bare (001) surface of monoclinic HfO₂, surface O atom (bonded to 2 Hf; level with the adsorbate-free surface's top heavy atom) beside intact adsorbed SiMe3Cl, coverage 0.95 per nm² by r2SCAN ΔSCF on r2SCAN+rVV10 geometries (remark: its lab check passed, but had no case like this; the surface is metastable, as it has a lower form; at best metastable, as a reacted form is lower; a bond of the surface opens) -> EB(O 1s) (adsorbate-free surface E_vac = 0, calibrated to one experimental line) 534.94 eV, XPS chemical shift of O 1s from the substrate component -1.10 eV, O 1s initial-state shift vs. the substrate line -1.10 eV, O 1s final-state shift vs. the substrate line 0.00 eV